Simulation summary

We ran binary-encounter-Bethe (BEB) theory on G0W0 levels//ωB97X-D3(BJ) on gaseous TaMe3 (name: trimethyltantalum) (remark: not checked against measurements; a ground state's spin is unsure; spin-contaminated) and found that its electron-impact ionization rate coefficient (Maxwellian electrons, kT = 2 eV) is 2.1e-15 m³/s, its electron-impact ionization rate coefficient (Maxwellian electrons, kT = 3 eV) is 9.3e-15 m³/s, its electron-impact ionization rate coefficient (Maxwellian electrons, kT = 5 eV) is 3.9e-14 m³/s and its electron-impact ionization rate coefficient (Maxwellian electrons, kT = 10 eV) is 1.5e-13 m³/s.

We ran binary-encounter-Bethe (BEB) theory on G0W0 levels//ωB97X-D3(BJ) on gaseous LaCl2(NMe2) (name: dichloro(dimethylamido)lanthanum) (remark: not checked against measurements) and found that its electron-impact ionization rate coefficient (Maxwellian electrons, kT = 2 eV) is 7.3e-16 m³/s, its electron-impact ionization rate coefficient (Maxwellian electrons, kT = 3 eV) is 5.5e-15 m³/s, its electron-impact ionization rate coefficient (Maxwellian electrons, kT = 5 eV) is 3.4e-14 m³/s and its electron-impact ionization rate coefficient (Maxwellian electrons, kT = 10 eV) is 1.6e-13 m³/s.